Calculated properties

Within rev-vdW-DF2, orthorhombic Rh3AsP (#24) ((100)-plane biaxial strain: +0.8%) is found to have a near-Fermi-level density of states (DOS, window half-width ≈ 0.2 eV) of 0.519 states/eV per atom.

monoclinic Sc2CuPdAl2 (#12) was studied in HISS, where its near-Fermi-level density of states (DOS, window half-width ≈ 0.2 eV) equals 0.410 states/eV per atom.

TiN (Pm-3m) was studied in r2SCAN meta-GGA (remark: doubtful: two programs disagree under PBEsol), where its near-Fermi-level density of states (DOS, window half-width ≈ 0.2 eV) equals 0.514 states/eV per atom.

tetragonal La4GeP (#123) was studied in HSE06 hybrid DFT, where its near-Fermi-level density of states (DOS, window half-width ≈ 0.2 eV) equals 0.545 states/eV per atom.

orthorhombic OsOI2 (#71) was studied in HISS+SOC, where its near-Fermi-level density of states (DOS, window half-width ≈ 0.2 eV) equals 0.269 states/eV per atom and its average electron speed at the Fermi level equals 7.100 10⁵ m/s.

Within HSE12s, TiIrRhCu (F-43m) is found to have a near-Fermi-level density of states (DOS, window half-width ≈ 0.2 eV) of 0.435 states/eV per atom and an average electron speed at the Fermi level of 6.424 10⁵ m/s.

Within r²SCAN-L, Hf3TiC4 (Pmmm) is found to have a near-Fermi-level density of states (DOS, window half-width ≈ 0.2 eV) of 0.131 states/eV per atom.

Within HISS, tetragonal Ca4GeAs (#123) (at the lattice parameters of Ca4SnAs) is found to have a near-Fermi-level density of states (DOS, window half-width ≈ 0.2 eV) of 0.383 states/eV per atom.

Within vdW-DF3-opt1, tetragonal MgAg2SbS4 (#121) (at the lattice parameters of MgCu2SbS4) is found to have a near-Fermi-level density of states (DOS, window half-width ≈ 0.2 eV) of 0.332 states/eV per atom.

Within r2SCAN meta-GGA, tetragonal Fe2CoGe (#123) (at the lattice parameters of Fe2SiGe) is found to have a near-Fermi-level density of states (DOS, window half-width ≈ 0.2 eV) of 0.761 states/eV per atom, an average electron speed at the Fermi level of 3.397 10⁵ m/s, a degree of spin polarisation around EF of -57.38 % and a largest on-site spin moment of 2.442 μB.

TaCrSiC3 (P3m1) was studied in LAK, where its near-Fermi-level density of states (DOS, window half-width ≈ 0.2 eV) equals 0.295 states/eV per atom, its degree of spin polarisation around EF equals -36.92 % and its largest on-site spin moment equals 2.478 μB.

Within rev-vdW-DF2, hexagonal MoAlB4 (#191) is found to have a near-Fermi-level density of states (DOS, window half-width ≈ 0.2 eV) of 0.376 states/eV per atom.

Within AM05, L12 TiPd3 (Pm-3m) (+0.75% biaxial strain in the (111) plane) (remark: doubtful: the average over energy may be far from the value at the Fermi level itself, and can even change the other way) is found to have a near-Fermi-level density of states (DOS, window half-width ≈ 0.2 eV) of 0.625 states/eV per atom.

Within DFT (PBEsol), orthorhombic TiCoNiAl (#47) is found to have a near-Fermi-level density of states (DOS, window half-width ≈ 0.2 eV) of 0.786 states/eV per atom and an average electron speed at the Fermi level of 3.348 10⁵ m/s.

cubic CrIr3 (#221) (+3% [111] uniaxial strain) was studied in r²SCAN+SOC, where its near-Fermi-level density of states (DOS, window half-width ≈ 0.2 eV) equals 0.711 states/eV per atom, its largest on-site spin moment equals 2.567 μB and its largest orbital moment magnitude on any atom equals 0.086 μB.

NiAs-type niobium monosulfide (-2% [1-100] uniaxial strain) was studied in HISS, where its near-Fermi-level density of states (DOS, window half-width ≈ 0.2 eV) equals 0.482 states/eV per atom, its average electron speed at the Fermi level equals 7.588 10⁵ m/s, its strain energy equals 4.170 meV/atom and its stress along the uniaxial loading direction (positive for tension) equals -4.745 GPa.

NbPt (Amm2) (-0.5% uniaxial strain along [001]) was studied in r²SCAN+SOC, where its near-Fermi-level density of states (DOS, window half-width ≈ 0.2 eV) equals 0.889 states/eV per atom.

fluorite-type PtAl2 (Fm-3m) (+2.4% uniaxial strain along [111]) was studied in DFT (PBEsol), where its near-Fermi-level density of states (DOS, window half-width ≈ 0.2 eV) equals 0.396 states/eV per atom, its average electron speed at the Fermi level equals 9.803 10⁵ m/s, its strain energy equals 4.049 meV/atom and its stress along the uniaxial loading direction (positive for tension) equals 2.930 GPa.

orthorhombic Ti3W3Si4 (#38) was studied in SCAN, where its near-Fermi-level density of states (DOS, window half-width ≈ 0.2 eV) equals 0.594 states/eV per atom.

Within DFT-LDA, Zr2Si (I4/mcm) (-1.6% biaxial strain in the (001) plane) is found to have a near-Fermi-level density of states (DOS, window half-width ≈ 0.2 eV) of 0.558 states/eV per atom.

Within HSE06 hybrid DFT, Hf2TiAlC4 (Pmmm) is found to have a near-Fermi-level density of states (DOS, window half-width ≈ 0.2 eV) of 0.301 states/eV per atom.

orthorhombic ordered Ti0.5Zr0.5B (#38) (at the lattice parameters of TiTaB2) was studied in HSE06 hybrid DFT, where its near-Fermi-level density of states (DOS, window half-width ≈ 0.2 eV) equals 0.443 states/eV per atom and its average electron speed at the Fermi level equals 4.626 10⁵ m/s.

Within SCAN+rVV10, hexagonal SnSTe (#186) is found to have a near-Fermi-level density of states (DOS, window half-width ≈ 0.2 eV) of 0.267 states/eV per atom.

IrOI2 (Immm) was studied in optB88-vdW, where its near-Fermi-level density of states (DOS, window half-width ≈ 0.2 eV) equals 0.719 states/eV per atom and its average electron speed at the Fermi level equals 4.530 10⁵ m/s.